DFT results

compound	symmetry	method	remark	enthalpy of formation [eV/atom]
Mn2Ta2CSi2	I4/mmm	r²SCAN	doubtful	-0.3
NaErTe2	R-3m	r²SCAN	-	-1.6
Fe2Mn	P-3m1	GGA-PBEsol	-	0.1
VFeGaC	P63mc	r2SCAN+rVV10	-	-0.3
ScIr2Co	P4/mmm	GGA-PBEsol	-	-0.4
YInCl6	C2/c	r2SCAN+D3(BJ)	doubtful: it includes the strain energy of another functional's geometry	-2.0
HfV4C4P	I4/mmm	GGA-PBEsol	-	-0.2
TaIr3	I4/mmm	AM05	doubtful: it includes the strain energy of another functional's geometry	-0.6
Ag2ZnSiTe4	I-4	GGA-PBEsol	-	-0.1
Ti2I3Br3	Amm2	rev-vdW-DF2	-	-1.3
Sc2TiO3	P-3m1	r²SCAN	-	-2.9
BaAgPO4	I-4	r²SCAN	-	-2.3
BeHg3S2Se2	R3m	PET-MAD-S 1.6+D3(BJ) (machine-learned potential)	-	-0.4
Y2SeH4	R-3m	RPA@r2SCAN	doubtful: it includes the strain energy of another functional's geometry	-1.1
MgTi2Pt9	P4/mmm	HSE	-	-1.0
BeZn4Se2Te3	R3m	r²SCAN	-	-0.6
HfNbCGe	P-3m1	GGA-PBEsol	-	-0.8
CdGa4Sb4S	R3m	vdW-DF2	-	-0.3
SrTeWO6	P3	MS2	doubtful: it includes the strain energy of another functional's geometry	-2.1
ordered SnTaSe3.5Te0.5	Pm	HSE06+D3(BJ)	doubtful: it includes the strain energy of another functional's geometry	-0.5
Pt2Cu3Al5	P4/mmm	GGA-PBEsol	-	-0.5
K2CuAuI6	I4/mmm	HSE	-	-0.8
MgCdGe	F-43m	PET-OMAD-S (machine-learned potential)	-	-0.1
BeZn3TeS3	Amm2	HSE	-	-0.8
TaCoCu2Al4	P4/mmm	GGA-PBEsol	-	-0.2
Ti6InBi	Pm-3	AM05	doubtful: it includes the strain energy of another functional's geometry	-0.2
Lu4FeMg3	P4/mmm	r²SCAN	-	0.0
BaCu2Sn2	P4/nmm	r2SCAN-L	doubtful: it includes the strain energy of another functional's geometry	-0.3
ZnNb2Se6	C2/m	r2SCAN+rVV10	-	-0.7
NaSr3Ta2O9	P-3m1	MACE-MPA-0 (machine-learned potential)	-	-2.9
BeTiIrAl	F-43m	r²SCAN	-	-0.8
Ga2Al2SbAs3	P3m1	PBEsol+D3	doubtful: it includes the strain energy of another functional's geometry	-0.3